DFT results

hydroxylated (-111) surface of monoclinic HfO₂ with 2.3 terminal and 2.3 bridging OH groups per nm², Ta atom (bonded to 5 Cl, and to O of the surface) of intact adsorbed TaCl5, coverage 0.76 per nm²
functional: r²SCAN+rVV10
remark: a bond of the surface opens
Ta-Cl bond length (min): 2.32 Å
largest bonded Ta–Cl distance: 2.53 Å
bond length between adsorbate Ta and surface O: 1.87 Å
height along the surface normal, measured from the adsorbate-free slab's topmost heavy atom: 1.3 Å

bare α-Al₂O₃ (0001) substrate, Ta atom (bonded to 5 Cl, and to 3 O of the surface) of intact adsorbed TaCl5, coverage 0.73 per nm²
functional: r²SCAN+rVV10
Ta-Cl bond length (min): 2.36 Å
largest bonded Ta–Cl distance: 2.61 Å
shortest Ta(adsorbate)–O(surface) bond length: 2.12 Å
max. Ta-O bond length (adsorbate-substrate): 2.35 Å
height along the surface normal, measured from the adsorbate-free slab's topmost heavy atom: 1.7 Å